Calculated properties

crystal & case & method & Ga–Br Wiberg BO & lowest Ga–O(H2O) WBI & max. WBI(Ga–OH2) \\
\hline
[GaBr(H$_2$O)$_5$]2+ cation in aqueous media & octahedral, singlet & ωB97M-V/SMD//B3LYP-D4 with no outer waters & 0.85 & 0.36 & 0.38 \\